First-principles data

We ran r2SCAN on potassium strontium vanadate(1 1 1) (space group No. 19) and found that its surface energy is 0.64 J/m2.
When Tm₂Cu₂Hg(2 2 1) (space group No. 127) is calculated with r2SCAN, the surface energy is 1.34 J/m2.
We ran r2SCAN+rVV10 on La₈Sn₅Bi(2 1 1) (space group No. 82) and found that its surface energy is 1.06 J/m2.
When Ta₂ZnGa₂Al₃(1 0 1) (space group No. 115) is calculated with r2SCAN, the surface energy is 1.93 J/m2.
We ran r2SCAN+rVV10 on Cu₂CdGeTe₃Se(0 0 1) (space group No. 8) and found that its surface energy is 0.45 J/m2.
When Ta₈Ir(112̄0) (space group No. 148) is calculated with r2SCAN, the surface energy is 2.95 J/m2.
We ran RPBE on In₅Sn₆(0 1 0) (space group No. 12) and found that its surface energy is 0.23 J/m2.
We ran r2SCAN+U on the (31-42) surface of grattarolaite (Fe3O3(PO4)) (space group R3m) (remark: may be polar) and found that its surface energy is 1.28 J/m2.
We ran r2SCAN on orthorhombic perovskite NdLuO₃(0 0 1) and found that its surface energy is 1.34 J/m2.
When Cs₂RbYCl₆(1 1 0) (space group No. 225) is calculated with r2SCAN, the surface energy is 0.14 J/m2.
When Sr₂Ag₂Al(1 0 0) (space group No. 43) is calculated with r2SCAN, the surface energy is 0.67 J/m2.
We ran r2SCAN on NbBe₄(1 0 3) (space group No. 139) and found that its surface energy is 3.06 J/m2.